Computed values

[DFT-PBE] CoNiGeSi(0 1 0) slab (Pmc2_1, no. 26), 11.6 Å film: work function = 4.00 eV
[r2SCAN+rVV10] YCl (R-3m, no. 166), nanosheet, 3 layers: work function = 4.67 eV